First-principles data

Calculations on interstitial H in wurtzite GaN [P63mc] (net spin 1 μB at charge 0 and 0 μB at charge -1) with HISS + one-dimensional multiphonon theory with HSE06 coupling (remark: one charge is never the lowest (negative U); such values missed their lab check badly, and real capture can be far faster) yield an electron capture cross section by direct multiphonon emission at 300 K for the defect in charge state 0 of 2.5e-14 cm².

Calculations on an O atom (bonded to 4 In and 1 Zn; 2.56 Å from the defect) at an O vacancy holding one H (charge +1; as H on metal; the missing O was bonded to 2 In and 1 Ga; nearest metals Ga at 1.8 Å, In at 2.0 Å, In at 2.4 Å, Zn at 3.2 Å and Zn at 3.3 Å) in a-InGaZnO₄ model prepared by cooling at 3 K/ps with r²SCAN (remark: not checked against measurements; a learned potential made the glass; without the cell's charged background, about 0.2 eV higher per unit of positive charge; with the core hole its sign may differ) yield an O 1s XPS binding energy shift (initial-state approximation) referenced to the mean of all O sites in the defect-free film of 0.40 eV and an initial-state ΔBE(O 1s) vs. the same atom without the defect of 0.37 eV.